Task: estimate the LAK result for W5GeSi9 in I4mm (remark: doubtful: it includes the strain energy of another functional's geometry).
Answer: E_form -0.17 eV atom⁻¹

Task: estimate the r²SCAN+rVV10 result for the (110) surface plane of SrYAgSSe2 in Cmcm (slab thickness = 11.8 Å).
Answer: CBM depth below vacuum 3.27 eV

Q: What does SevenNet-0 (machine-learned potential) give for the (11-20) surface of Zn2InSb2 in P-3m1 (8.6 Å film)?
A: The E_surf is 0.26 J/m².

Q: What does r²SCAN+D3(BJ) give for a sheet of SbAsO3 in P21/c (2 layers)?
A: The CBM depth below vacuum is 1.96 eV.